Simulation summary

α-quartz SiO2(0001) with a geminal silanol density of 9.7 nm⁻², after 0.7 nm⁻² of surface OH was swapped for Cl, simulation cell with a 1.44 nm² cross-section parallel to the surface by rev-vdW-DF2//r2SCAN+rVV10 -> shift of the vacuum level from the unmodified surface (against the potential deep in the slab) -0.01 eV
gas-phase dissociative ionization e⁻ + Ti(OEt) → Ti⁺ + OEt + 2 e⁻ by CCSD(T)//ωB97X-D3(BJ) (remark: not checked against measurements; a ground state's spin is unsure; a structure keeps a stray imaginary mode) -> thermochemical threshold energy at 0 K 10.98 eV
initially bare Si0.5Ge0.5(100), with buckled dimers (p(2×2)), after adsorbing 6.5 F per nm², removal of one surface atom as SiF3(g), simulation cell with a 1.23 nm² cross-section parallel to the surface by rev-vdW-DF2//r2SCAN+rVV10 (remark: not checked against measurements; a rebuilt layer, which a real surface needn't reach; an upper bound; one random arrangement of the alloy) -> removal energy (at the easiest site found, with any ligands taken from the surface) 2.88 eV
gas-phase dissociative electron attachment e⁻ + ZnEt(OSiH3) → Zn(OSiH3) + C2H5⁻ by B2GP-PLYP-D3(BJ)//ωB97X-D3(BJ) (remark: not checked against measurements) -> thermochemical threshold energy at 0 K 3.29 eV
gas-phase reaction GeH3(nPr) → GeH4 + propene by ωB97M-V -> magnitude of the transition state's imaginary frequency 1236 cm-1, C-H distance in the transition state (breaking bond) 1.429 Å, Ge-C distance in the transition state (breaking bond) 2.448 Å, Ge-H distance in the transition state (forming bond) 1.754 Å
interstitial F in amorphous In-Ga-Zn oxide (In:Ga:Zn = 1:4:1), at a site where it rests at charge -1 as a fluoride ion, with F bonded to Ga at 1.99 Å, Zn at 2.08 Å, Ga at 2.29 Å, Fermi level at the conduction band minimum, against ½F2 by HISS (remark: a learned potential made the glass; not checked against measurements; one site in one model) -> formation energy (charge -1) -4.47 eV
O vacancy with added N near the amorphous Al2O3/amorphous In3GaZn2O8 interface, a-In3GaZn2O8 side of interface 2, d = 0.6 Å by HSE (remark: one site in one model; this method missed its lab check) -> isotropic N-14 hyperfine coupling of the atom with the most spin (charge state +2) 36.2 MHz
single-layer SnSe with the SnS-type structure, +1% equibiaxial strain, relaxation seeded with a polar structure by LDA (remark: not checked against measurements) -> valence band maximum relative to the vacuum above -4.425 eV, conduction band minimum relative to the vacuum above -3.741 eV
CH3I/CoSi2(110) with mixed Co/Si termination by optB88-vdW//rev-vdW-DF2 (remark: the same calculation in rev-vdW-DF2 missed its lab check) -> adsorption energy (negative if bound) -0.86 eV, formation energy (against CH4(g), HI(g) and H2(g)) -0.23 eV
ZnO (wurtzite), Li content 8.33% and In content 8.33% of cation sites, stress-free, single Zn40Li4In4O48 special quasirandom structure, collective polarization reversal through the hexagonal-BN-like intermediate by r2SCAN+rVV10 -> volume per cation site (at the transition state) 22.83 Å³, c/a ratio (at the transition state) 1.302, calculated band gap (at the transition state) 1.01 eV
β-Si3N4(0001) with 6.0 NH2 and 6.0 NH per nm², band of the rock of NH2 bonded to Hf and Si (one mode per cell) at the reacting site after the step N-HfCl3* + NH3 → N-HfCl2(NH2)* + HCl (earlier: HfCl4 binds at N-H and loses Cl as HCl), 1.5 nm² cell by GGA-PBEsol (remark: not checked against measurements; the product may have lower forms; less sure, as it couples to atoms that were held; rough, from few k-points) -> infrared intensity (per cell, summed over both in-plane directions) 210 km/mol
a free-standing (-111) film of 6 cation layers cut from monoclinic (P21/c) HfO2, bare, doped with 1 Al for Hf and 1 interstitial H per 44 Å² cell, dopants in the outermost cation layer by one-shot HSE06 on r2SCAN+rVV10 orbitals and geometries (remark: not checked against measurements; the k-mesh can miss a band edge) -> ionisation energy (face near the dopants) 7.31 eV, ionisation energy (far face) 7.60 eV, electron affinity (face near the dopants) 1.90 eV, electron affinity (far face) 2.20 eV, calculated band gap (counting any surface states) 5.40 eV
amorphous Ta4N, without spin by r²SCAN (remark: a learned potential made the glass) -> mean Bader charge of N -1.79 e, mean Bader charge of Ta 0.45 e
HfAl (space group Cmcm), off-center C on the Al site by r²SCAN (remark: not checked against measurements) -> formation energy relative to that of C's most stable site (extreme Hf-rich limit, where a native defect costs no energy) 1.76 eV, formation energy relative to that of C's most stable site (extreme Al-rich limit, where a native defect costs no energy) 3.09 eV, formation energy relative to that of C's most stable site (chemical potentials midway between their two extremes) 2.42 eV
amorphous HfO2 with 6.7 OH per nm², acetylacetone (enol) adsorbed, 1.19 nm² cell by transition-state theory on r2SCAN+rVV10 (remark: not checked against measurements; one patch of a glass that a learned potential made) -> Arrhenius activation energy of molecular desorption (250 °C) 1.28 eV, log10 of the prefactor of molecular desorption in s⁻¹ (250 °C) 18.0, log10 of the rate constant of molecular desorption in s⁻¹ (150 °C) 2.7, log10 of the rate constant of molecular desorption in s⁻¹ (250 °C) 5.7, log10 of the rate constant of molecular desorption in s⁻¹ (350 °C) 7.6, log10 of the rate constant of molecular desorption in s⁻¹ (450 °C) 9.0
YNi4Si (space group Cmmm), averaged over orientations, grain-boundary-free, specularity parameter 0, a shorter than b by RPBE + a Boltzmann size-effect model (remark: not checked against measurements; its bulk resistivity comes from a calculation that missed its lab check) -> thin-film resistivity at 295 K (5 nm thick) 29.0 μΩ cm, thin-film resistivity at 295 K (10 nm thick) 23.0 μΩ cm, thin-film resistivity at 295 K (20 nm thick) 19.8 μΩ cm, thin-film resistivity at 295 K (50 nm thick) 18.0 μΩ cm